Task: estimate the DFT-r2SCAN result for a Zn atom (bonded to 4 O; 3.99 Å from the defect) at an O vacancy holding one H (charge +1; as H on metal; the missing O was bonded to 3 In; nearest metals In at 2.0 Å, In at 2.3 Å, In at 2.3 Å, Zn at 3.0 Å and In at 3.4 Å) in indium zinc oxide (amorphous, 5 In per 1 Zn) (remark: such values missed their lab check; a learned potential made the glass).
Answer: C_Q(⁶⁷Zn) 21.9 MHz and electric field gradient asymmetry parameter 0.72

Q: What does r2SCAN+rVV10 give for one H2O molecule on free-standing monolayer h-BN with a triangular 16-atom hole (ten B and six N) whose 12 rim atoms are replaced by O (the relaxed defect's two sides differ, and one is called the upper, at the transition state for passing through)?
A: The highest harmonic vibrational frequency of the guest (sheet fixed) is 3859 cm-1, the harmonic frequency of the adsorbate's 2nd highest mode (frozen substrate) is 3764 cm-1, the fixed-sheet ν̃_harm of the 3rd highest guest mode is 1620 cm-1, the harmonic wavenumber of guest mode 4 in descending order of frequency (sheet held fixed) is 451 cm-1, the harmonic wavenumber of guest mode 5 in descending order of frequency (sheet held fixed) is 401 cm-1 and the harmonic wavenumber of guest mode 6 in descending order of frequency (sheet held fixed) is 320 cm-1.

Q: What does DFT-r2SCAN give for an O atom (bonded to 2 In and 2 Zn; to 1 In and 2 Zn without the defect; 3.95 Å from the defect) at an O vacancy (charge 0; the missing O was bonded to 2 In and 1 Zn; nearest metals In at 1.9 Å, Zn at 2.3 Å, Zn at 2.6 Å, In at 2.7 Å and Zn at 3.2 Å) in a-In–Ga–Zn–O with cation ratio In:Ga:Zn = 2:1:2 (remark: such values missed their lab check; a learned potential made the glass; it may ionize in a larger cell)?
A: The nuclear quadrupole coupling constant C_Q of ¹⁷O is 3.04 MHz and the electric field gradient asymmetry parameter is 0.85.

Task: estimate the DFT-PBEsol result for the band of the Si-O stretch of OH bonded to Si (2 modes per cell) at the reacting site after the step O-MoCl4* + H2O → O-MoCl3(OH)* + HCl (earlier: MoCl5 binds at O-H and loses Cl as HCl) on hydroxylated α-cristobalite SiO$_{2}$(101) (single silanols, 4.9 OH/nm²) (cell area 1.6 nm²) (remark: such values missed their lab check in r2SCAN+rVV10; the product may have lower forms).
Answer: harmonic freq. (intensity-weighted avg.) 905 cm-1

Task: estimate the r2SCAN+rVV10 result for ZrO$_{2}$ + 6.25 at.% Ca (cation basis), orthorhombic Pbca, antipolar, with 3.12% of O sites empty to balance the dopant charge (Zr$_{30}$Ca$_{2}$O$_{62}$ SQS supercell, one configuration, matched to the polar phase's (001) plane at +2% biaxial strain, own lowest-energy orientation) (remark: not checked against measurements; the polar phase is strongly distorted).
Answer: energy difference from the polar Pca2_1 film, E − E$_{film}$(Pca2_1) -35.8 meV per formula unit

Task: estimate the LAK on r2SCAN geometries result for a Ga atom (bonded to 5 O at 1.87 to 2.09 Å) in amorphous In-Ga oxide (In:Ga = 1:2) (defect-free, quenched sample 4) (remark: such values missed their lab check; a learned potential made the glass).
Answer: C_Q (e²qQ/h) of ⁷¹Ga 10.0 MHz

Q: What does DD-r2SCAN give for gallium incorporated on the magnesium sublattice neighboring fluorine incorporated on the oxygen sublattice in magnesium oxide (MgO) (ground-state structure at each charge state q) (remark: not checked against measurements)?
A: The P$_{min}$ (q = 0), lowest principal value of the elastic dipole tensor P$_{ij}$ (P > 0 for expansion) is 12.6 eV, the middle principal value of the elastic dipole tensor P$_{ij}$ at q = 0 (positive = expands the crystal) is 12.6 eV and the highest principal component of the elastic dipole tensor, P$_{max}$ (charge state 0, positive for expansion of the host) is 14.2 eV.

Task: estimate the r2SCAN+rVV10 result for the band of the C-H stretch of CH bonded to two C and Ru (the lower in wavenumber of 2 such; one mode per cell) at the reacting site after the step RuCp2 → C10H9Ru* + H* (RuCp2 dissociates at a C-H bond of a ring) on Ir(111) with fcc-site O at one-quarter-monolayer coverage in a (2×2) arrangement (cell area 1.0 nm²) (remark: such values missed their lab check in r2SCAN+rVV10; the product may have lower forms).
Answer: harmonic frequency 3119 cm-1, anharmonic vibrational frequency in the Morse approximation 2972 cm-1 and ν̃_harm with H replaced by ²H 2311 cm-1

Task: estimate the DFT-r2SCAN result for an O atom (bonded to 4 In; 3.04 Å from the defect) at interstitial H (charge -1; as H on metal; nearest metals In at 2.0 Å, In at 2.0 Å, Zn at 2.6 Å, Zn at 3.0 Å and Ga at 3.2 Å) in amorphous In-Ga-Zn oxide (In:Ga:Zn = 5:1:3) (remark: such values missed their lab check; a learned potential made the glass; usually not the lowest form at this charge).
Answer: nuclear quadrupole coupling constant C_Q of ¹⁷O -2.39 MHz and electric field gradient asymmetry parameter 0.79

Q: What does DD-PBE0 on HSE06 geometries give for zirconium incorporated on the aluminum sublattice neighboring calcium incorporated on the aluminum sublattice in aluminum nitride (AlN) (charge -1, spin 1/2, about Cs symmetry, nucleus: Zr with 5 N at 2.07 to 2.73 Å, part of the defect and with the most spin) (remark: hardly checked against measurements for such a metal; much of the isotropic part may be the PAW potential's error; the isotropic part is numerically unsure by about 3 MHz; the orbital term is left out, and may be large; the isotropic part lacks core polarization)?
A: The isotropic ⁹¹Zr HFCC is 53.9 MHz.

Q: What does RPBE give for H diffusion along the coincidence interface of Rh(111) with β-Si3N4(0001) (matched at 25:3 surface cells, rotated by 30°, Si3N4 strained by 2% and 2%) (remark: the same calculation in r2SCAN missed its lab check; an idealized interface)?
A: The segregation energy from the Rh lattice interior, most stable bulk site as reference (negative = stable segregation) is -0.76 eV.

Task: estimate the r2SCAN with a full core hole result for an O atom (neighbours Ga at 1.81 Å (which has 4 O), Ga at 1.90 Å (3 O), Ga at 2.04 Å (5 O); 2.89 Å from the defect) at an O vacancy (charge 0; the missing O was bonded to 1 In and 2 Ga; nearest metals Ga at 1.3 Å, Ga at 1.6 Å, In at 2.2 Å, In at 3.4 Å and Ga at 3.4 Å) in a-In–Ga–Zn–O with cation ratio In:Ga:Zn = 1:4:1 (1 eV smearing, energy calibration from the experimental ZnO peak position) (remark: such values missed their lab check; a learned potential made the glass).
Answer: E$_{onset}$ (O K-edge, σ = 0.25 Mb) 532.27 eV, spectral centroid E$_{c}$ of the oxygen K-edge absorption in the range 528 to 548 eV 538.70 eV, oxygen K-edge absorption peak energy (1st of 3 peaks) 534.4 eV, energy of the 2nd of 3 peaks in the O K-edge XANES 537.2 eV and oxygen K-edge NEXAFS peak position (3rd peak out of 3) 539.4 eV